Calculations on Mg5Au intermetallic (space group #123) with MACE-MPA-0 (machine-learned potential) yield a formation enthalpy of -0.2 eV per atom. Calculations on CsMgH2F (space group #123) with PET-MAD-S 1.6+D3(BJ) (machine-learned potential) yield a formation enthalpy of -1.4 eV per atom. Calculations on Sr4Cd intermetallic (space group #221) with WC yield a formation enthalpy of 0.1 eV per atom. Calculations on ordered Mo0.5W1.5Ta (space group #10) with MACE-MPA-0 (machine-learned potential) yield a formation enthalpy of -0.1 eV per atom.